Ta3VO10 [Pm], at 6 GPa by DFT-LDA (remark: doubtful) => electron effective mass 1.38 m_e
Pd5Hg [No. 156] by DFT (PBE) => V/N 16.3 A^3/atom
ZnSe [No. 216], keeping the ZnS lattice by LDA (VWN) => calculated min. direct gap 1.674 eV [measured: unstrained ZnSe (zincblende, F-43m): band gap = 2.7 eV (298 K)]
SrPd5 [No. 191] by PET-OMAD-S (machine-learned potential) => formation enthalpy -0.34 eV/atom